First-principles data

r2SCAN run on rock-salt MgO, pair made of the hydrogen interstitial and scandium replacing magnesium, charge 0, C3v symmetry, local vibrational mode: the highest of 2 finished: share of the mode's kinetic energy (on the defect's H) = 0.98, angle of the motion from a ⟨111⟩ direction (for the defect's H) = 0 degrees
r2SCAN run on 4H-SiC, pair made of phosphorus replacing carbon and magnesium replacing silicon, 4H polytype, charge -1, C3v symmetry, local vibrational mode: the 5th highest of 5, mostly of atoms other than the defect's Mg, in a phonon gap finished: share of the mode's kinetic energy (on a C 2.04 Å from the defect's Mg, the highest in share of 3 such) = 0.18, share of the mode's kinetic energy (on a C 2.04 Å from the defect's Mg, the 2nd highest in share of 3 such) = 0.18, share of the mode's kinetic energy (on a C 2.04 Å from the defect's Mg, the 3rd highest in share of 3 such) = 0.18, share of the mode's kinetic energy (on a C 2.57 Å from the defect's Mg) = 0.15
r2SCAN run on cubic ZnS, antisite sulfur on the zinc sublattice, charge +2, Cs symmetry, local vibrational mode: the 2nd highest of 3 found about its light atoms, mainly a stretch of S-S (remark: the structure may be metastable in r2SCAN; the ground state's spin is unsure; the defect has a further local mode, which wasn't calculated; less sure, as it changed much with one k-point) finished: share of the mode's kinetic energy (on the defect's S) = 0.49, share of the mode's kinetic energy (on an S 2.12 Å from the defect's S) = 0.47, angle of the motion from a ⟨110⟩ direction (for the defect's S) = 12 degrees
r2SCAN run on HfZrO4 (hafnium zirconium oxide) [Pc, No. 7], pair made of silicon replacing hafnium and nitrogen replacing oxygen, polar orthorhombic phase, Hf and Zr in alternate (001) planes, charge +3, at a 3-fold site of O, C1 symmetry, local vibrational mode: the 2nd highest of 2 finished: share of the mode's kinetic energy (on an O 1.69 Å from the defect's Si) = 0.40, share of the mode's kinetic energy (on the defect's Si) = 0.33, share of the mode's kinetic energy (on an O 1.72 Å from the defect's Si) = 0.08
r2SCAN run on cubic CdTe, pair made of phosphorus replacing tellurium and phosphorus replacing tellurium, charge +2, C1 symmetry, local vibrational mode: the 7th highest of 7 found about its light atoms (remark: may lie within the host's longitudinal optical band) finished: share of the mode's kinetic energy (on a nearby Te) = 0.20, share of the mode's kinetic energy (on a Cd 2.55 Å from the defect's P) = 0.19, share of the mode's kinetic energy (on a Cd 2.60 Å from the defect's P, the higher in share of 2 such) = 0.09, share of the mode's kinetic energy (on one of the defect's two P) = 0.07, share of the mode's kinetic energy (on the other of the defect's two P) = 0.07, share of the mode's kinetic energy (on a Cd 2.51 Å from the defect's P) = 0.06
r2SCAN run on A-La2O3, pair made of the hydrogen interstitial and silicon replacing lanthanum, charge -2, C1 symmetry, local vibrational mode: the highest of 5 (remark: the structure may be metastable in r2SCAN) finished: share of the mode's kinetic energy (on the defect's H) = 0.97, angle of the motion from the c axis (for the defect's H) = 88 degrees
r2SCAN run on wurtzite BeO, boron replacing beryllium, charge -3, C1 symmetry, local vibrational mode: the only one, mainly a stretch of O-B finished: share of the mode's kinetic energy (on the defect's B) = 0.57, share of the mode's kinetic energy (on an O 1.37 Å from the defect's B) = 0.34, share of the mode's kinetic energy (on a Be 1.76 Å from the defect's B) = 0.03, angle of the motion from the c axis (for the defect's B) = 72 degrees
r2SCAN run on HfO2 [Pca21], N on O's site, charge +3, at a 3-fold site of O, C1 symmetry, local vibrational mode: the 2nd highest of 2, an asymmetric O-N-Hf stretch (remark: may lie within the host's longitudinal optical band) finished: share of the mode's kinetic energy (on the defect's N) = 0.63, share of the mode's kinetic energy (on an O 1.46 Å from the defect's N) = 0.27
r2SCAN run on wurtzite ZnO, pair made of silicon replacing zinc and magnesium replacing zinc, charge +2, Cs symmetry, local vibrational mode: the 6th highest of 9 found about its light atoms, mainly a stretch of O-Mg, in a phonon gap (remark: further local modes may be missing) finished: share of the mode's kinetic energy (on the defect's Mg) = 0.30, share of the mode's kinetic energy (on an O 1.66 Å from the defect's Si, the highest in share of 3 such) = 0.15, share of the mode's kinetic energy (on an O 1.66 Å from the defect's Si, the 2nd highest in share of 3 such) = 0.14, share of the mode's kinetic energy (on an O 1.66 Å from the defect's Si, the 3rd highest in share of 3 such) = 0.14, share of the mode's kinetic energy (on an O 1.67 Å from the defect's Si) = 0.06, share of the mode's kinetic energy (on an O 1.96 Å from the defect's Mg) = 0.04
r2SCAN run on 2H-MoS2 [P63/mmc], O on S's site next to Se on S's site, 2H polytype, at the measured lattice, charge 0, C1 symmetry, local vibrational mode: the highest of 4 finished: share of the mode's kinetic energy (on the defect's O) = 0.84, share of the mode's kinetic energy (on a Mo 2.06 Å from the defect's O, the higher in share of 2 such) = 0.03, share of the mode's kinetic energy (on a Mo 2.06 Å from the defect's O, the lower in share of 2 such) = 0.03, share of the mode's kinetic energy (on a Mo 2.07 Å from the defect's O) = 0.03, angle of the motion from the c axis (for the defect's O) = 2 degrees
r2SCAN run on Cu2O (copper oxide) [Pn-3m, No. 224], pair made of the hydrogen interstitial and a missing oxygen atom, charge -1, C2v symmetry, local vibrational mode: the 2nd highest of 2 finished: share of the mode's kinetic energy (on the defect's H) = 0.98, angle of the motion from a ⟨110⟩ direction (for the defect's H) = 1 degrees
r2SCAN run on alpha-quartz GeO2 [P3121], vacancy of O next to interstitial H, charge +1, C1 symmetry, local vibrational mode: the 2nd highest of 4, a bend or wag of H across its bond to O finished: share of the mode's kinetic energy (on the defect's H) = 0.92, share of the mode's kinetic energy (on an O 1.00 Å from the defect's H) = 0.07, angle of the motion from the c axis (for the defect's H) = 52 degrees